{"compound": "Fe2MnB(101) slab", "space_group": "Pnma", "method": "r²SCAN", "specific surface energy [J/m^2]": 2.5}
{"compound": "ThSiS4(310) slab", "space_group": "I4_1/amd", "method": "r²SCAN", "specific surface energy [J/m^2]": 0.4}
{"compound": "Al4ZnNb10(10-2) slab", "space_group": "P2/m", "method": "r²SCAN", "specific surface energy [J/m^2]": 2.4}
{"compound": "HfScTlSe4(001) slab", "space_group": "Pnma", "method": "r²SCAN", "specific surface energy [J/m^2]": 0.3}